With r2SCAN meta-GGA, we obtain for Cs$_{3}$B$_{6}$H$_{12}$Se$_{4}$Br (P6$_{3}$mc) a highest LO frequency of the IR-active modes of 2550 cm-1.

Calculations on CuNdSb$_{2}$ (P4/nmm) with r2SCAN meta-GGA yield a λ of 0.43, a relative contribution of the three lowest phonon branches to λ of 32 %, a critical temperature for superconductivity with the 4f electrons treated as nonmagnetic of 0.28 K, a T$_{c}$ (anisotropic gap, no 4f moments) of 0.41 K, a superconducting transition temperature from the McMillan equation without 4f moments of 0.34 K and an Allen–Dynes T$_{c}$ neglecting 4f magnetic moments of 0.35 K.

With r2SCAN meta-GGA, we obtain for ZnLu$_{2}$O$_{4}$ (C2/m) a vibrational free energy at 50 K of 57 meV/atom, a vibrational free energy at 100 K of 55 meV/atom, a vibrational free energy at 200 K of 43 meV/atom, a vibrational free energy at 298 K of 23 meV/atom, a vibrational free energy at 600 K of -77 meV/atom and a vibrational free energy at 1000 K of -265 meV/atom.

With r2SCAN+U, we obtain for tetragonal spinel manganese(II,III) oxide (300 K) a lattice thermal conductivity (k$_{L}$) of 13 W/m·K, a lattice thermal conductivity κ$_{pure}$ of isotopically pure material of 13 W/m·K, a phonon thermal conductivity for a grain size of 100 nm of 8.3 W/m·K, a thermal diffusivity of the lattice of 4.7 mm²/s, an isochoric heat capacity Cv of 2.83 MJ/(m³ K) and an anharmonic phonon line width in % of frequency (heat-capacity-weighted average) of 1.5. As measured, it has a thermal conductivity of 7.23 W/(m K) (ceramic, 310.9 K, bulk density 4.21 g/cm3, not fully dense).

Calculations on CuSe$_{2}$O$_{5}$ (copper diselenite) (C2/c) (300 K) with r2SCAN+rVV10 yield a phonon thermal conductivity in the a direction inside one 100 nm grain of 1.5 W/m·K, a single-grain lattice thermal conductivity κ$_{l}$ (b axis, 100 nm grain) of 1.6 W/m·K and a lattice contribution to the thermal conductivity along c within one grain of size 100 nm of 2.1 W/m·K.

Calculations on Nb$_{3}$Sc$_{11}$O$_{24}$ (P1) with r2SCAN meta-GGA yield an E_above_hull of 8 meV/atom, a cohesive energy E$_{c}$ of 7.08 eV per atom and a ρ$_{calc}$ of 4.45 g/cm³.

Calculations on FeBa$_{2}$S$_{3}$ (Pnma) with r2SCAN+rVV10 yield an average phonon frequency of the Ba atoms of 90 cm-1, an average phonon frequency of the Fe atoms of 167 cm-1 and an average phonon frequency of the S atoms of 210 cm-1.

Calculations on V$_{2}$MnAg$_{2}$BaO$_{8}$ (P$\bar{3}$) with r2SCAN+U (remark: without LO-TO splitting) yield a maximum zone-center phonon frequency (no LO-TO splitting) of 879 cm-1.